Measurements on Pb0.5Sr0.5TiO3 (alloy) find an optical gap of 3.55 eV (film). At the r²SCAN level, SrPbTi2O6 [Imm2] (+3% uniaxial strain along [001], other dimensions held) shows a computed band-gap energy of 2.7 eV.
According to GGA-PBEsol, TiWGe [P-62m] (at 6 GPa) has a computed band-gap energy of 0.0 eV.
According to LAK, CdZnSn4O10 [Amm2] has a computed band-gap energy of 1.5 eV.
At the r2SCAN+D3(BJ) level, AlB3N4 [Imm2] shows a computed band-gap energy of 3.0 eV.
At the GGA-PBEsol level, TaMoNbWN4 [Pmm2] (+1.5% shear strain between [100] and [010]) shows a computed band-gap energy of 0.0 eV.
At the GGA-PBE level, Rb3Na2Br5 [I4/mmm] (at 6 GPa) shows a computed band-gap energy of 4.4 eV.
According to HSE06@PBE, Mg2Cd2SSeTe2 [Pmm2] (+1% biaxial strain in the (001) plane) has a computed band-gap energy of 1.9 eV.
According to r²SCAN, Mn2Fe3PdNi4 [P4mm] has a computed band-gap energy of 0.0 eV.